Simulation summary

1. ordered As2Te0.5Se2.5 [Cm]: r2SCAN+rVV10 mass per unit volume 4.79 g/cm3, decomposition energy ΔEd (compound minus competing phases) 35 meV per atom, cohesive energy 2.91 eV/atom
2. La6In2ON [Fm-3m]: DFT-r2SCAN enthalpy of formation -1.33 eV/atom